GGA-PBE run on CoNi3Si8 (Pm-3m), Sn substituting for Si, 1 in 16 finished: energy of substitution = 1.46 eV
HSE06 hybrid DFT run on TiO2, (001)-oriented slab, ~9 Å thick finished: ionization potential (IP) = 7.59 eV